DFT results

Within harmonic transition-state theory on rev-vdW-DF2, the reaction CH3OH* → CH3O* + H* on Ru(10-15) precovered with 1.2 dmbd per nm² (1.69 nm² cell, dmbd: 2,3-dimethylbutadiene) (remark: this method missed its lab check on clean surfaces' barriers; any barrier to entering the layer is left out) is found to have a log10 of the reaction probability per collision from the gas (300 °C, if the layer doesn't block it) of 0.0.